DFT results

the aqueous cleavage of the Si-O bond of Si(OH)2-O in the ring Si(OH)2O(Si(OH)2O)2 (a cluster model of strained SiO2) by H3PO4 (3 further explicit waters, etchant at 1 mol/L, associative path) was studied in ωB97M-V/SMD//B3LYP-D4 (remark: this method missed its lab check; the change with temperature is unreliable), where its ΔG‡ at 80 °C (maximum rise in G from the reactants or any prior minimum) equals 89.7 kJ/mol, its log10 of the pseudo-first-order Eyring rate constant per bond in s⁻¹ at 80 °C and 1 mol/L etchant equals -0.4, its ΔG‡ at 160 °C (maximum rise in G from the reactants or any prior minimum) equals 110.5 kJ/mol and its log10 of the pseudo-first-order Eyring rate constant per bond in s⁻¹ at 160 °C and 1 mol/L etchant equals -0.4.
Within RPBE//rev-vdW-DF2, atomic C adsorbed on Mo(110) precovered with 6.2 O per nm² (1.12 nm² cell) (remark: the same calculation in rev-vdW-DF2 missed its lab check on clean surfaces; the layer rearranges into a higher form than its reference, and a lower one may exist) is found to have a ΔE<sub>form</sub> (ref. CH<sub>4</sub>(g) and H<sub>2</sub>(g)) of 1.34 eV and an adsorption energy relative to that on the clean surface (positive = destabilized) of 0.06 eV.
the reaction 3 Ir(acac)3(g) + 5/3 Si3H8(g) → Ir3Si5(s) + 9/2 CH3CHCH2(g) + 9 CH2CO(g) + 9/2 C2H4(g) + 9/2 CO2(g) + 20/3 H2(g) (acac: acetylacetonate) was studied in rev-vdW-DF2 (remark: this method missed its lab check, putting depositions too far uphill), where its ΔE<sub>elec</sub> of reaction equals 9.10 eV, its ΔG at 200 °C with each gas at 1 bar equals -10.90 eV, its ΔG at 300 °C with each gas at 1 bar equals -14.62 eV and its ΔG at 400 °C with each gas at 1 bar equals -18.31 eV.
Within r²SCAN-D4//ωB97X-D3(BJ), the gas-phase dissociation ZrMeCl3 → ZrMeCl2 + Cl (remark: not checked against measurements) is found to have a dissociation energy at 0 K of 5.16 eV.
1,2,4-triazole adsorbed on amorphous Al2O3 with 7.2 OH per nm² (adsorbed as the whole molecule, 0.90 per square nanometre) was studied in r²SCAN+rVV10 (remark: one small patch, and a learned potential made the glass; the surface is metastable, as it has a lower form), where its length of the shortest adsorbate-to-surface N-Al bond equals 2.02 angstrom, its length of the shortest N-H···O H-bond, measured from the adsorbate H atom to the acceptor equals 1.83 angstrom, its largest change in d(N–H) from the free to the adsorbed molecule equals 0.037 angstrom, its largest change in d(C–N) from the free to the adsorbed molecule equals -0.014 angstrom and its largest change in d(C–H) from the free to the adsorbed molecule equals 0.002 angstrom.
defect-free O site near the all-amorphous interface of HfO<sub>2</sub> on InGaZnO<sub>4</sub> (0.0 Å into the amorphous HfO2 from interface 1, total charge +1, reaction: O-H → H on another O, sought towards the channel's middle) was studied in r²SCAN + harmonic transition-state theory (remark: one path at one site in one model; may include a change elsewhere in the stack; only H's modes are counted; no tunnelling; not checked against measurements), where its deuterium kinetic isotope effect (k<sub>H</sub>/k<sub>D</sub>) on the forward rate constant at 125 °C equals 3.8, its deuterium kinetic isotope effect (k<sub>H</sub>/k<sub>D</sub>) on the forward rate constant at 400 °C equals 2.4, its ratio of reverse rate constants for H and D, k<sub>r</sub>(H)/k<sub>r</sub>(D), at 125 °C equals 3.7 and its ratio of reverse rate constants for H and D, k<sub>r</sub>(H)/k<sub>r</sub>(D), at 400 °C equals 2.3.
Tetrakis(dimethylamido)hafnium adsorbed on a full inhibitor layer of acetic acid (bound by AcOH + OH* → C2H3O2* + H2O; 5.7 per nm²), less one molecule per cell, on (0001) surface of wurtzite CoO bearing 5.7 bridging OH groups per square nanometre, representing cobalt native oxide (supercell area of 1.40 nm²) was studied in transition-state theory on r²SCAN+rVV10 (remark: not checked against measurements; with estimated vibrations), where its E<sub>a</sub>(molecular desorption, 250 °C) in the Arrhenius rate law equals 0.72 eV, its log10 of the prefactor of molecular desorption in s⁻¹ at 250 °C equals 19.1, its log10(k<sub>des</sub>/s⁻¹) for molecular desorption at 150 °C equals 10.5 and its log10(k<sub>des</sub>/s⁻¹) for molecular desorption at 250 °C equals 12.1.
Within LAK ΔSCF on r²SCAN geometries, an In atom (with a share of the trapped electrons; neighbours O at 2.10, 2.25, 2.42 and 2.45 Å; nearest metal Ga at 2.66 Å; 3.48 Å from the defect) at interstitial H (charge -1; as a hydroxyl; nearest metals Ga at 2.4 Å, Zn at 2.5 Å, Zn at 2.9 Å, Zn at 2.9 Å and Ga at 3.1 Å) in a-InGaZnO<sub>4</sub> cooled at a rate of 3 × 10¹² K/s (remark: not checked against measurements; a learned potential made the glass; metals trap two of the electrons, and in HSE06 such forms are almost never as stable as charge +1; without the cell's charged background, about 0.2 eV higher per unit of positive charge) is found to have an In 3d binding energy relative to the average for indium in the defect-free film of -0.41 eV.
The band of the Si-H stretch of SiH bonded to three Si (one mode per cell) at the reacting site after the step BH3(g) + H* → BH2* + H2(g) (at a surface Ge atom next to Si) on H-covered Si(001)-2×1 (2.4 nm² cell) was studied in r²SCAN+rVV10 (remark: the product may have lower forms), where its mean length of the bonds involved in the stretch equals 1.486 angstrom and its Cartesian interatomic force constant along the bond equals 16.6 eV/Å².
the aqueous cleavage of the Si-O bond of Si(OH)2F-OSiH3 (a cluster model of SiO2) by water (helped by H2PO4⁻) (3 further explicit waters, etchant at 1 mol/L, associative path) was studied in ωB97M-V/C-PCM//B3LYP-D4 (remark: this method missed its lab check), where its free energy of the pre-reaction complex with respect to the isolated reactants at 25 °C equals -7.8 kJ/mol, its relative Gibbs energy of TS1 (Si-O formation, 25 °C, separated reactants taken as zero) equals 37.9 kJ/mol, its Gibbs free energy at 25 °C of adduct intermediate Int1 referenced to the infinitely separated reactants equals 24.1 kJ/mol, its Gibbs free energy of the second intermediate (adduct) relative to the separated reactants at 25 °C equals 22.5 kJ/mol, its Gibbs energy of the third activated complex (breaking of the Si-O bond and transfer of H) minus that of the separated reactants at 25 °C equals 47.1 kJ/mol and its ΔG of the product complex vs. separated reactants (25 °C) equals 14.9 kJ/mol.
Cu-for-Ir substitution at the Σ5 (310)[001] symmetric tilt grain boundary in IrAl of CsCl type (one solute per 0.85 nm² of boundary area) was studied in GGA-PBEsol (remark: not checked against measurements), where its Rice-Wang strengthening energy per solute atom (positive = strengthening, negative = embrittling), solute in its most stable site on either fracture surface equals -0.21 eV.
the perovskite phase of GdScO<sub>3</sub> ((001) epilayer, biaxial strain +2%, SG P21/m, pseudocubic a ≤ b, single domain, T = 0 K, const. strain) was studied in DFT-LDA (remark: not checked against measurements), where its smallest principal component of the static permittivity tensor equals 20.7, its principal static dielectric constant ε<sub>2</sub> (ε<sub>1</sub> ≤ ε<sub>2</sub> ≤ ε<sub>3</sub>) equals 27.2 and its largest eigenvalue of the static dielectric tensor equals 29.8.